Q: What does r²SCAN give for the lanthanum palladium antimonide LaPd$_4$Sb$_2$ (P4$_2$/mnm, tetragonal)?
A: The 5d-projected local density of states at the Fermi level per eV per lanthanum atom is 0.54, the 4f-projected local density of states at the Fermi level per eV per lanthanum atom is 0.096, the 4d-projected local density of states at the Fermi level per eV per palladium atom is 0.38, the 5s-projected local density of states at the Fermi level per eV per antimony atom is 0.035 and the 5p-projected local density of states at the Fermi level per eV per antimony atom is 0.55.

Q: What does r2SCAN+rVV10 give for C$_3$H$_4$N$_4$ (P2$_1$/c, monoclinic)?
A: The m* of holes at 2° from the normal to (001) is 1.5 m0, the effective mass of holes in the b direction is 3.5 m0 and the hole effective mass at 2 degrees from the crystallographic a direction is 4.4 m0.